Calculations on Al3O2Sc9 (P-3m1, #164) with GGA-PBEsol yield a ΔEf of -1.16 eV/atom. With r²SCAN+D3(BJ), we obtain for eriochalcite (Cl2CuH4O2) (remark: doubtful) an electron effective mass of 2.54 m_e.